DFT results

We ran HSE06 hybrid DFT on the Reᵢ defect in Si (in its lowest form at each charge) and found that its defect relaxation volume for q = 0 is 0.1 Å3, its biaxial strain coefficient of the formation energy, (001) plane, tensile strain positive, charge state q = 0 is -1 meV/% and its strain coefficient of the formation energy for uniaxial stress along [110], tension positive, charge state q = 0 is 0 meV/%.